Calculated properties

Au3Sn2In (No. 187) by DFT (PBEsol) => ΔHf 0.02 eV/atom
FrCs5H2F4 (No. 12) by r2SCAN+D3(BJ)-ATM (remark: doubtful: it includes the strain energy of another functional's geometry) => ΔHf -2.01 eV/atom
SrMgGa4 (No. 191) by MS1 => ΔHf -0.36 eV/atom
Ga5Sb3Se3 (No. 25) by DFT-LDA => ΔHf -0.29 eV/atom
Li2Be2PSb (No. 99) by WC => ΔHf -0.38 eV/atom
SrAg2P (No. 119) by SCAN+rVV10 (remark: doubtful: it includes the strain energy of another functional's geometry) => ΔHf -0.44 eV/atom
NaO (No. 194) by HSE06 hybrid DFT (remark: doubtful: it includes the strain energy of another functional's geometry) => ΔHf -1.08 eV/atom [experiment: Na2O2 (P-62m): formation enthalpy -510.9 kJ/mol, or -1.324 eV/atom (298 K)]
Sr2Ir2GaSn (No. 99) by HSE06 hybrid DFT (remark: doubtful: it includes the strain energy of another functional's geometry) => ΔHf -0.57 eV/atom
CaYCuAl (F-43m) by r2SCAN+rVV10 => ΔHf -0.19 eV/atom
InSe3 (No. 1) by rSCAN (remark: doubtful: it includes the strain energy of another functional's geometry) => ΔHf -0.37 eV/atom
Al4Pb (No. 87) by HSE06 hybrid DFT => ΔHf 0.24 eV/atom
Co4Ni2Al5In (No. 139) by PET-OMat-S (machine-learned potential) => ΔHf -0.46 eV/atom
Tl2HfBr6 (C2/m) by GAM => ΔHf -1.24 eV/atom
Sc4SiO8 (No. 12) by SevenNet-l3i5 (machine-learned potential) => ΔHf -3.20 eV/atom
BaZnAl3 (I-4m2) by optB86b-vdW => ΔHf -0.28 eV/atom
BaFeAsO6 (No. 149) by HSE06 hybrid DFT (remark: not the ground state) => ΔHf -1.64 eV/atom
Sc2In2S (R-3m) by r2SCAN+SOC => ΔHf -1.05 eV/atom
KScZr2O6 (Imm2) by DFT (PBEsol) => ΔHf -3.18 eV/atom
RbCa4P2As (No. 123) by PET-OMat-S (machine-learned potential) => ΔHf -0.88 eV/atom
Ti3Sn (Pm-3n) by DFT-LDA => ΔHf -0.37 eV/atom
Zr4PdAu (No. 97) by r2SCAN meta-GGA => ΔHf -0.46 eV/atom
PbGe2Br6 (C2/m) by DFT-LDA (remark: doubtful: it relaxed to a cell whose proportions differ from the given one's by over 8%) => ΔHf -0.96 eV/atom
TaNbWMo (F-43m) by DFT-LDA => ΔHf -0.12 eV/atom
La2Ag2SiSn (No. 156) by r2SCAN meta-GGA => ΔHf -0.64 eV/atom